Calculated properties

When Eu1 In5 Ni1 (space group P4/mmm, No. 123) is calculated with DFT-r2SCAN, the volume is 23.0 Å³ per atom.

When Hf2 N1 Ti1 (space group R-3m, No. 166) is calculated with DFT-r2SCAN, the density is 10.68 g/cm³, the energy above competing phases is 146 meV/atom, the cohesive energy is 6.53 eV/atom and the states at Fermi level is 0.60 per eV per atom.

When a (010)-oriented surface of Al2 Fe3 Mn1 (space group Cmmm, No. 65) is calculated with DFT-r2SCAN, the work function is 4.57 eV.

We ran DFT-r2SCAN on Li3FeAl2O6 (space group C2/m) and found that its shear modulus is 98 GPa and its Young's modulus is 241 GPa.

When Mn1 O2 (space group I4/m, No. 87) is calculated with r²SCAN+U (on a learned potential's structures, which DFT didn't relax again where its forces were small, with any size correction from that potential's own relaxations), the migration barrier for interstitial H in all three directions is 1.922 eV.

We ran r²SCAN+rVV10 on K2InBi2 (space group C2/m) and found that its shear modulus is 10 GPa and its Young's modulus is 26 GPa.

When B16 Nb15 Si1 (space group Cmm2, No. 35) is calculated with DFT-r2SCAN, the net moment is 0.00 μB per atom.

When a N interstitial defect (N<sub>i</sub>) in L12 TiAl<sub>3</sub> (space group Pm-3m, No. 221) is calculated with DFT-r2SCAN, the binding energy of one added N atom is 0.49 eV, the volume that one added N atom takes up is 4.9 Å³ and the change of the cell's net moment with one N atom added is 0.00 μB.